With HSEsol, we obtain for Rb2Pd3Se4 [#69] a calculated electronic band gap of 1.63 eV.
With r²SCAN+U, we obtain for CoScI4F [#112] a formation energy per atom of -1.46 eV atom⁻¹.
Calculations on cupric sulfate (CuSO4) [#85] with constrained RPA (on PBEsol's bands without spin) yield a constrained-RPA on-site interaction U for the frontier d manifold of 3.5 eV, a cRPA U/W ratio of the frontier d bands of 3.58 and a ratio of the intersite electron-transfer energy cost to the hopping-induced orbital broadening of 4.23.
Calculations on Bi3Sb [#62] (orbitals: Bi Sb) with r²SCAN+D4 yield a Bi p contribution to the monolayer conduction band minimum of 87 %, a Sb s-orbital character of the CBM in the freestanding monolayer of 4 % and a Sb p contribution to the monolayer conduction band minimum of 1 %.